Simulation summary

Crystal & Space group & Method & Result \\
\hline
C2 Sb1 Sc3 & P63/mmc & DFT (r2SCAN) & ρλ product along the least favorable axis 288 ×10⁻¹⁶ Ω m²; degree of transport spin polarisation 0.0 % \\
Sc3Ag4Si4 & Immm & DFT (r2SCAN) & ρλ product along the least favorable axis 34.0 ×10⁻¹⁶ Ω m² \\